DFT results

1. CuAuSn in I4/mmm, #139: DFT-HSE06 (remark: not checked against measurements) ballistic conductance per area (across the (001) plane) 0.528 ×10¹⁵ S/m², ballistic conductance per area (across the (100) plane) 0.771 ×10¹⁵ S/m², ballistic conductance per area (across the (110) plane) 0.745 ×10¹⁵ S/m², ballistic conductance per area (across the (101) plane) 0.771 ×10¹⁵ S/m², ballistic conductance per area (across the (111) plane) 0.747 ×10¹⁵ S/m², ballistic conductance per area (mean over all planes) 0.702 ×10¹⁵ S/m²
2. Mg3Au in P63/mmc, #194, structure optimized with r2SCAN: DFT-PBEsol ballistic conductance per area (across the (0001) plane) 0.424 ×10¹⁵ S/m², ballistic conductance per area (across the (10-10) plane) 0.555 ×10¹⁵ S/m², ballistic conductance per area (across the (11-20) plane) 0.541 ×10¹⁵ S/m², ballistic conductance per area (across the (10-11) plane) 0.550 ×10¹⁵ S/m²
3. SrPd2Ge2 in I4/mmm, #139, structure optimized with r2SCAN: LAK ballistic conductance per area (across the (001) plane) 0.627 ×10¹⁵ S/m², ballistic conductance per area (across the (100) plane) 0.682 ×10¹⁵ S/m², ballistic conductance per area (across the (110) plane) 0.654 ×10¹⁵ S/m², ballistic conductance per area (across the (101) plane) 0.686 ×10¹⁵ S/m², ballistic conductance per area (across the (111) plane) 0.668 ×10¹⁵ S/m²
4. YHg3 in P63/mmc, r2SCAN structure: LAK ballistic conductance per area (across the (0001) plane) 0.527 ×10¹⁵ S/m², ballistic conductance per area (across the (10-10) plane) 0.532 ×10¹⁵ S/m², ballistic conductance per area (across the (11-20) plane) 0.549 ×10¹⁵ S/m², ballistic conductance per area (across the (10-11) plane) 0.540 ×10¹⁵ S/m²
5. LuCoGa5 in P4/mmm, #123, structure optimized with r2SCAN: DFT-r2SCAN ballistic conductance per area (across the (001) plane) 0.334 ×10¹⁵ S/m², ballistic conductance per area (across the (100) plane) 0.484 ×10¹⁵ S/m², ballistic conductance per area (across the (110) plane) 0.523 ×10¹⁵ S/m², ballistic conductance per area (across the (101) plane) 0.465 ×10¹⁵ S/m², ballistic conductance per area (across the (111) plane) 0.497 ×10¹⁵ S/m²
6. YNi2Si2 in I4/mmm, r2SCAN structure: DFT-r2SCAN ballistic conductance per area (across the (001) plane) 0.787 ×10¹⁵ S/m², ballistic conductance per area (across the (100) plane) 0.670 ×10¹⁵ S/m², ballistic conductance per area (across the (110) plane) 0.640 ×10¹⁵ S/m², ballistic conductance per area (across the (101) plane) 0.714 ×10¹⁵ S/m², ballistic conductance per area (across the (111) plane) 0.669 ×10¹⁵ S/m²
7. Li4Ba3Bi4 in Immm, #71, r2SCAN-optimized geometry with lattice parameters a < b < c: LAK (remark: without dispersion, so weakly bound layers or chains may lie too far apart) ballistic conductance per area (across the (111) plane) 0.0721 ×10¹⁵ S/m²
8. HfCu2P2 in P-3m1, #164, structure optimized with r2SCAN: DFT-HSE06 ballistic conductance per area (across the (0001) plane) 0.152 ×10¹⁵ S/m², ballistic conductance per area (across the (10-10) plane) 0.118 ×10¹⁵ S/m², ballistic conductance per area (across the (11-20) plane) 0.115 ×10¹⁵ S/m², ballistic conductance per area (across the (10-11) plane) 0.125 ×10¹⁵ S/m²
9. MoPt2-type VNi2, r2SCAN-optimized geometry with lattice parameters a < b < c: LAK ballistic conductance per area (across the (111) plane) 1.31 ×10¹⁵ S/m²
10. ScPdGe in P-62m, #189, structure optimized with r2SCAN: DFT-PBEsol ballistic conductance per area (across the (0001) plane) 0.591 ×10¹⁵ S/m², ballistic conductance per area (across the (10-10) plane) 0.415 ×10¹⁵ S/m², ballistic conductance per area (across the (11-20) plane) 0.417 ×10¹⁵ S/m², ballistic conductance per area (across the (10-11) plane) 0.586 ×10¹⁵ S/m²
11. AuCu3-type LuGa3, structure optimized with r2SCAN: DFT-PBEsol ballistic conductance per area (across the (001) plane) 0.821 ×10¹⁵ S/m², ballistic conductance per area (across the (110) plane) 0.822 ×10¹⁵ S/m², ballistic conductance per area (across the (111) plane) 0.807 ×10¹⁵ S/m²
12. Ca in Im-3m, #229: DFT-HSE06 (remark: not checked against measurements; the lattice has imaginary phonons at 295 K in one or more functionals) ballistic conductance per area (across the (001) plane) 0.731 ×10¹⁵ S/m², ballistic conductance per area (across the (110) plane) 0.721 ×10¹⁵ S/m², ballistic conductance per area (across the (111) plane) 0.704 ×10¹⁵ S/m², ballistic conductance per area (mean over all planes) 0.720 ×10¹⁵ S/m²
13. CaAg2 in Imma, #74, r2SCAN-optimized geometry with lattice parameters a < b < c: DFT-PBEsol ballistic conductance per area (across the (001) plane) 0.479 ×10¹⁵ S/m², ballistic conductance per area (across the (100) plane) 0.548 ×10¹⁵ S/m², ballistic conductance per area (across the (010) plane) 0.418 ×10¹⁵ S/m², ballistic conductance per area (across the (110) plane) 0.544 ×10¹⁵ S/m², ballistic conductance per area (across the (101) plane) 0.542 ×10¹⁵ S/m², ballistic conductance per area (across the (011) plane) 0.446 ×10¹⁵ S/m²
14. tetragonal LaPt2Ge2, structure optimized with r2SCAN: DFT-HSE06 ballistic conductance per area (across the (001) plane) 0.234 ×10¹⁵ S/m², ballistic conductance per area (across the (100) plane) 0.616 ×10¹⁵ S/m², ballistic conductance per area (across the (110) plane) 0.614 ×10¹⁵ S/m², ballistic conductance per area (across the (101) plane) 0.573 ×10¹⁵ S/m², ballistic conductance per area (across the (111) plane) 0.589 ×10¹⁵ S/m²
15. MgNiGe in Pnma, #62, r2SCAN-relaxed structure, b < a < c: DFT-HSE06 ballistic conductance per area (across the (111) plane) 0.576 ×10¹⁵ S/m²
16. Bi2Te3-type In2Te3, structure optimized with r2SCAN: DFT-r2SCAN (remark: without dispersion, so weakly bound layers or chains may lie too far apart) ballistic conductance per area (across the (0001) plane) 0.164 ×10¹⁵ S/m², ballistic conductance per area (across the (10-10) plane) 0.0959 ×10¹⁵ S/m², ballistic conductance per area (across the (11-20) plane) 0.0951 ×10¹⁵ S/m², ballistic conductance per area (across the (10-11) plane) 0.0978 ×10¹⁵ S/m²
17. Lu3Cu3Ga8 in Immm, #71, r2SCAN-optimized geometry with lattice parameters a < b < c: LAK ballistic conductance per area (across the (001) plane) 0.237 ×10¹⁵ S/m², ballistic conductance per area (across the (100) plane) 0.305 ×10¹⁵ S/m², ballistic conductance per area (across the (010) plane) 0.319 ×10¹⁵ S/m², ballistic conductance per area (across the (110) plane) 0.305 ×10¹⁵ S/m², ballistic conductance per area (across the (101) plane) 0.299 ×10¹⁵ S/m², ballistic conductance per area (across the (011) plane) 0.310 ×10¹⁵ S/m²
18. LuAlB4 in Cmmm, r2SCAN structure, axes c < a < b: LAK ballistic conductance per area (across the (111) plane) 0.445 ×10¹⁵ S/m²
19. SrIrIn2 in Cmcm, #63, r2SCAN-relaxed structure, a < c < b: DFT-r2SCAN ballistic conductance per area (across the (001) plane) 0.463 ×10¹⁵ S/m², ballistic conductance per area (across the (100) plane) 0.511 ×10¹⁵ S/m², ballistic conductance per area (across the (010) plane) 0.257 ×10¹⁵ S/m², ballistic conductance per area (across the (110) plane) 0.488 ×10¹⁵ S/m², ballistic conductance per area (across the (101) plane) 0.502 ×10¹⁵ S/m², ballistic conductance per area (across the (011) plane) 0.422 ×10¹⁵ S/m²
20. SrNi5P3 in Cmcm, r2SCAN structure, axes a < c < b: DFT-HSE06 ballistic conductance per area (across the (111) plane) 0.391 ×10¹⁵ S/m²
21. TaMo2B2 in P4/mbm, #127, structure optimized with r2SCAN: DFT-r2SCAN ballistic conductance per area (across the (001) plane) 0.698 ×10¹⁵ S/m², ballistic conductance per area (across the (100) plane) 0.747 ×10¹⁵ S/m², ballistic conductance per area (across the (110) plane) 0.711 ×10¹⁵ S/m², ballistic conductance per area (across the (101) plane) 0.717 ×10¹⁵ S/m², ballistic conductance per area (across the (111) plane) 0.728 ×10¹⁵ S/m²
22. hcp Mg in P63/mmc, r2SCAN structure: DFT-r2SCAN ballistic conductance per area (across the (0001) plane) 0.711 ×10¹⁵ S/m², ballistic conductance per area (across the (10-10) plane) 0.686 ×10¹⁵ S/m², ballistic conductance per area (across the (11-20) plane) 0.697 ×10¹⁵ S/m², ballistic conductance per area (across the (10-11) plane) 0.709 ×10¹⁵ S/m²
23. ZrAu3 in Pmmn, #59, r2SCAN-relaxed structure, a < c < b: LAK ballistic conductance per area (across the (111) plane) 0.518 ×10¹⁵ S/m²
24. Lu8Te in P-62m, r2SCAN structure: LAK ballistic conductance per area (across the (0001) plane) 0.533 ×10¹⁵ S/m², ballistic conductance per area (across the (10-10) plane) 0.201 ×10¹⁵ S/m², ballistic conductance per area (across the (11-20) plane) 0.202 ×10¹⁵ S/m², ballistic conductance per area (across the (10-11) plane) 0.491 ×10¹⁵ S/m²
25. Ru2B3 in P63/mmc, r2SCAN structure: LAK ballistic conductance per area (across the (0001) plane) 0.354 ×10¹⁵ S/m², ballistic conductance per area (across the (10-10) plane) 0.502 ×10¹⁵ S/m², ballistic conductance per area (across the (11-20) plane) 0.533 ×10¹⁵ S/m², ballistic conductance per area (across the (10-11) plane) 0.515 ×10¹⁵ S/m²
26. YMgCu4 in F-43m, #216: r²SCAN+SOC (remark: not checked against measurements) ballistic conductance per area (across the (001) plane) 0.528 ×10¹⁵ S/m², ballistic conductance per area (across the (110) plane) 0.585 ×10¹⁵ S/m², ballistic conductance per area (across the (111) plane) 0.585 ×10¹⁵ S/m², ballistic conductance per area (mean over all planes) 0.569 ×10¹⁵ S/m²
27. Mg2Rh in I4/mmm, #139, structure optimized with r2SCAN: r²SCAN+SOC ballistic conductance per area (across the (001) plane) 0.639 ×10¹⁵ S/m², ballistic conductance per area (across the (100) plane) 0.558 ×10¹⁵ S/m², ballistic conductance per area (across the (110) plane) 0.490 ×10¹⁵ S/m², ballistic conductance per area (across the (101) plane) 0.550 ×10¹⁵ S/m², ballistic conductance per area (across the (111) plane) 0.510 ×10¹⁵ S/m²
28. V2CAs in P63/mmc, #194, structure optimized with r2SCAN: DFT-PBEsol ballistic conductance per area (across the (0001) plane) 0.804 ×10¹⁵ S/m², ballistic conductance per area (across the (10-10) plane) 0.636 ×10¹⁵ S/m², ballistic conductance per area (across the (11-20) plane) 0.637 ×10¹⁵ S/m², ballistic conductance per area (across the (10-11) plane) 0.643 ×10¹⁵ S/m²
29. LuPtGe in Pnma, r2SCAN structure, axes b < a < c: DFT-HSE06 ballistic conductance per area (across the (111) plane) 0.478 ×10¹⁵ S/m²
30. Zr2Cd in I4/mmm, #139, structure optimized with r2SCAN: LAK ballistic conductance per area (across the (001) plane) 0.411 ×10¹⁵ S/m², ballistic conductance per area (across the (100) plane) 0.559 ×10¹⁵ S/m², ballistic conductance per area (across the (110) plane) 0.600 ×10¹⁵ S/m², ballistic conductance per area (across the (101) plane) 0.558 ×10¹⁵ S/m², ballistic conductance per area (across the (111) plane) 0.600 ×10¹⁵ S/m²
31. Sr2Bi3 in Pnna, r2SCAN structure, axes c < b < a: r²SCAN+SOC (remark: without dispersion, so weakly bound layers or chains may lie too far apart) ballistic conductance per area (across the (001) plane) 0.191 ×10¹⁵ S/m², ballistic conductance per area (across the (100) plane) 0.0634 ×10¹⁵ S/m², ballistic conductance per area (across the (010) plane) 0.196 ×10¹⁵ S/m², ballistic conductance per area (across the (110) plane) 0.183 ×10¹⁵ S/m², ballistic conductance per area (across the (101) plane) 0.180 ×10¹⁵ S/m², ballistic conductance per area (across the (011) plane) 0.174 ×10¹⁵ S/m²
32. IrCuAl2 in Cmme, #67, r2SCAN-relaxed structure, a < c < b: DFT-PBEsol ballistic conductance per area (across the (111) plane) 0.114 ×10¹⁵ S/m²